RPBE//rev-vdW-DF2 gives the conversion of cyclo[CH(SiH)CHCHCHCH](ads) to Cp(ads) and SiH(ads) on HfSi(210) terminated by silicon (cell setting b < c < a) (remark: not checked against measurements) a ΔrE for separately adsorbed species of -0.38 eV.
PBE0-D3(BJ) on r2SCAN+rVV10 geometries predicts that the reaction Si-Si + HBr → Si-Br + H-Si of one molecule with one Si-Si bond in Si40O70 model of amorphous SiOₓ with x = 1.75 (at one representative 2.32 Å bond, attacked Si coordinated to 3 O and 1 Si, leaving Si coordinated to 2 O and 2 Si at 106°, 106° and 117° to that bond) (remark: the same calculation in r2SCAN+rVV10 missed its lab check on reaction energies; the glass is a bond-switching model; other bonds change too) has a net reaction energy E_rxn (reference: molecule in vacuum and empty glass matrix, negative values favorable) of 2.16 eV.
rev-vdW-DF2 gives the reaction HCOOH* → HCOO* + H* on Ru(10-15) precovered with 8.9 O per nm² (1.35 nm² cell) (remark: not checked against measurements; the search may have missed a lower arrangement of the layer) a ΔrE for separately adsorbed species of -0.22 eV.
RPBE//rev-vdW-DF2 gives *C2H5 → *CH3 + *CH2 on the Al-terminated (100) facet of NiAl (remark: not checked against measurements) a ΔrE for separately adsorbed species of -0.54 eV.
optB88-vdW//rev-vdW-DF2 gives SiH2I2* → SiH2I* + I* on a CoSi(100) slab (Co/Si-terminated) with a preadsorbed Cp coverage of 1.9 nm⁻² (in-plane cell area 1.56 nm²) (remark: not checked against measurements; it may split as it lands) a ΔrE for separately adsorbed species of -0.38 eV.
RPBE//rev-vdW-DF2 predicts that hydrogen transfer from cyclo[CH2CHCHCHCHCHCHCH]* to the mixed Al–Cu-terminated η2-CuAl(001) surface (axes b < c < a), giving cyclo[CHCHCHCHCHCHCHCH]* + H* (remark: not checked against measurements) has a ΔrE for separately adsorbed species of -0.15 eV.
RPBE//rev-vdW-DF2 predicts that the dissociation of adsorbed CF3CO into adsorbed CCF3 and O on Ir(100) (remark: not checked against measurements) has a ΔrE for separately adsorbed species of -0.25 eV.
rev-vdW-DF2 gives the elementary step SiHCH2CHCH2* → CH2CHCH2* + SiH* over (Ni,Si)-terminated NiSi(010) indexed with b < a < c (remark: not checked against measurements) a ΔrE for separately adsorbed species of 0.01 eV.
rev-vdW-DF2 gives *SiHF3 → *SiHF2 + *F on Mo5Si3(110) (Si-terminated) (remark: not checked against measurements) a ΔrE for separately adsorbed species of -0.82 eV.
rev-vdW-DF2//r2SCAN+rVV10 predicts that the reaction OH* + phenol → OPh* + H2O (surface group's replacement) on hydroxylated bixbyite In2O3(111) (3.4 bridging OH nm⁻²) (A = 1.78 nm² per surface cell) (remark: not checked against measurements; the product isn't quite the equation's) has a net reaction energy including product desorption, from separated reactants to separated products of -0.41 eV, a reaction energy excluding product desorption (separated reactants to adsorbed products) of -1.42 eV and a desorption energy of the volatile product of 1.01 eV.
HSE06-D3(BJ)//r2SCAN+rVV10 with a CCSD(T) cluster correction predicts that the reaction CH2CH(CH3)2* → H* + CH2C(CH3)2(g) (β-hydride elimination; the group's β H atom goes to the Ge atom that bore the alkyl) at the two atoms of one dimer (Ge-CH2CH(CH3)2 and Ge-H) on otherwise H-saturated Ge(001)(2×1) (A = 2.56 nm² per surface cell) (remark: not checked against measurements) has a net reaction energy to the desorbed, separated products of 1.46 eV, a reaction energy to the adsorbed products, before desorption of 1.13 eV and a desorption energy of the volatile product of 0.33 eV.
rev-vdW-DF2 on r2SCAN+rVV10 geometries predicts that the reaction Si-CH3 + H2S → Si-SH + CH4 of one molecule with one Si-CH3 bond in amorphous SiC:H dielectric whose H atomic fraction is 42% (represented by Si40C44H60) (typical-bond average, N = 3) (remark: the same calculation in r2SCAN+rVV10 missed its lab check on reaction energies; the glass is a bond-switching model) has an energy change on reaction (starting from the free gas and the empty glass, by-product lost to the gas phase, negative if energetically favoured) of -0.86 eV.
RPBE//r2SCAN+rVV10 gives the etch step ClF3(g) → ClF2 (on 2 Au) + F (on 2 Au) (ClF3 breaking its Cl-F bond) on bare gold (111) facet (surface area of 1.16 nm² per cell) (remark: not checked against measurements) an energy change from the separated reactants to the product of -1.57 eV.
optB88-vdW//rev-vdW-DF2 gives the reaction Ni(tmeda)(C2H4)Cl* → Ni(tmeda)Cl* + C2H4* on Al-terminated Ni2Al3(10-11) (tmeda: tetramethylethylenediamine) (remark: this method puts whole depositions too far uphill) a ΔrE for separately adsorbed species of -2.13 eV.
rev-vdW-DF2 gives the loss of one H atom from adsorbed Co(CH2CHCH2) to the Co/Si-terminated CoSi2(110) surface, leaving Co(CH2CHCH)* and H* (remark: this method puts whole depositions too far uphill) a ΔrE for separately adsorbed species of 0.14 eV.
r2SCAN+rVV10//rev-vdW-DF2 predicts that the reaction AlH2(Me-amd)* → AlH2* + Me-amd* on Al/Cu-terminated θ-CuAl2(101) (Me-amd: N,N'-dimethylacetamidinate) (remark: this method puts whole depositions too far uphill) has a ΔrE for separately adsorbed species of 0.39 eV.
RPBE//r2SCAN+rVV10 gives the etch step (*Si)(*SiH)SiBr2 → the surface without it + SiBr2(g) (SiBr2 leaving; once the site has reacted with 1 HBr) on (110)-oriented silicon in which every top surface atom carries one H atom (simulation cell of 1.25 nm²) (remark: not checked against measurements) a reaction energy to the adsorbed products, before desorption of -0.07 eV.
optB88-vdW//rev-vdW-DF2 predicts that the reaction Al(hfac)* → Al* + hfac* on Rh(100) (hfac: hexafluoroacetylacetonate) (remark: this method puts whole depositions too far uphill) has a ΔrE for separately adsorbed species of 0.40 eV.
ωB97M-V//r2SCAN+rVV10 gives the reaction O-InMe2* → O-In(CH2)* + CH4 (hydrogen transfer between ligands; following O-H* + InMe3 → O-InMe2* + CH4; the grafted In is bonded to one O and one OH of the surface) on hydroxylated α-cristobalite SiO2(101) with 4.9 single silanols per nm² (A = 1.63 nm² per surface cell) (remark: not checked against measurements; other bonds change too) a net reaction energy to the desorbed, separated products of -0.01 eV.
rev-vdW-DF2 predicts that SiBr3CH3* → SiBr2CH3* + Br* on the Si-terminated (10-11) surface of hexagonal MoSi2 (remark: not checked against measurements; the surface itself rearranges) has a ΔrE for separately adsorbed species of -0.88 eV.
r2SCAN+rVV10 predicts that the ligand transfer O* + BF3 → O-BF2* + F*, which hands F to a top Sn atom (originally bonded to 5 O) on pristine rutile SnO2(110) (surface area of 1.29 nm² per cell) (remark: not checked against measurements; sensitive to the slab's thickness) has a reaction energy relative to the separated reactants, at the most favorable site found of -1.84 eV.
HSE06-D3(BJ)//r2SCAN+rVV10 predicts that the reaction O-Ti(OiPr)3* → O-Ti(OH)(OiPr)2* + MeCH=CH2 (alkene elimination; following O-H* + Ti(OiPr)4 → O-Ti(OiPr)3* + iPrOH; the grafted Ti is bonded to one O and one OH of the surface) on hydroxylated anatase-phase TiO2 (001), terminal OH site density 4.7 per nm² (A = 1.28 nm² per surface cell) (remark: not checked against measurements) has a net reaction energy to the desorbed, separated products of 1.25 eV, a reaction energy to the separated products at the best site found of 1.00 eV, a reaction energy to the adsorbed products, before desorption of 0.61 eV and a desorption energy of the volatile product of 0.64 eV.
RPBE//rev-vdW-DF2 gives the loss of SiI from adsorbed cyclo[CH(SiI)CHCHCHCH] to give Cp(ads) and SiI(ads) on C49-TiSi2(021) terminated by silicon (cell setting a < c < b) (remark: not checked against measurements) a ΔrE for separately adsorbed species of -0.13 eV.
rev-vdW-DF2 predicts that the reaction TaCp2N* → TaCp2* + N* on N-terminated ε-TaN(10-11) (remark: this method puts whole depositions too far uphill; an adsorbate's ring lies on the surface, and has nearly left its metal) has a ΔrE for separately adsorbed species of 0.05 eV.
RPBE//rev-vdW-DF2 predicts that the reaction Ru(cyclo[CH2CHCHCHCHCH])(C6H6)* → Ru(C6H6)* + cyclo[CH2CHCHCHCHCH]* on Al/Ru-terminated RuAl(110) (remark: this method puts whole depositions too far uphill; an adsorbate's ring lies on the surface, and has nearly left its metal) has a ΔrE for separately adsorbed species of -1.55 eV.
r2SCAN+rVV10//rev-vdW-DF2 gives HfNI3* → HfI3* + N* on the Hf/N-terminated HfN(100) surface (remark: this method puts whole depositions too far uphill) a ΔrE for separately adsorbed species of 2.76 eV.
rev-vdW-DF2 gives the reaction BF* + H* → HF* + B* on Pt(111) (remark: not checked against measurements) a ΔrE for separately adsorbed species of 2.22 eV.
rev-vdW-DF2 gives HCOOH(a) → CHOH(a) + O(a) on the Mo(321) surface with a preadsorbed iodine density of 5.4 atoms/nm² (in-plane cell area 1.11 nm²) (remark: not checked against measurements; the layer rearranges into a higher form than its reference, and a lower one may exist) a ΔrE for separately adsorbed species of -0.96 eV.
rev-vdW-DF2//r2SCAN+rVV10 predicts that the ligand transfer F* + TaCl5 → Cl* + TaFCl4, which hands Cl to a top Al atom (originally bonded to 3 O and 3 F) on fluorinated alpha-Al2O3(0001), 15.3 F/nm² (surface area of 1.37 nm² per cell) (remark: not checked against measurements; a surface atom is also pulled from its site) has an E(adsorbed products) − E(separated reactants) of 1.65 eV.
r2SCAN on r2SCAN+rVV10 geometries gives the reaction Si-O + HBr → Si-Br + H-O of one molecule with one Si-O bond in amorphous SiOCN with 11 at.% H (Si40O40N18C10H14 model) (local geometry of one site selected for a low transition state: Si–O 1.63 Å, Si–O–Si 156°, 4 O nearest neighbours at the attacked Si, 2 Si at the leaving O) (remark: the same calculation in r2SCAN+rVV10 missed its lab check on reaction energies; the glass is a bond-switching model) a net reaction energy E_rxn (reference: molecule in vacuum and empty glass matrix, negative values favorable) of 0.37 eV.
rev-vdW-DF2 on r2SCAN+rVV10 geometries predicts that the reaction Si-O + H2S → Si-SH + H-O of one molecule with one Si-O bond in non-crystalline silicon oxycarbide containing 9 atom % C but no H (simulation cell Si42C10O64) (single reaction site chosen for low ETS and low E_product, 1.67 Å bond, first shell of attacked Si: 4 O, of leaving O: 2 Si, θ(Si–O–Si) = 133°) (remark: the same calculation in r2SCAN+rVV10 missed its lab check on reaction energies; the glass is a bond-switching model) has a net reaction energy E_rxn (reference: molecule in vacuum and empty glass matrix, negative values favorable) of -0.61 eV.
r2SCAN+rVV10//rev-vdW-DF2 predicts that the reaction CHCHC* → CHC* + CH* on Al-terminated D023-ZrAl3(110) (remark: not checked against measurements) has a ΔrE for separately adsorbed species of 0.48 eV.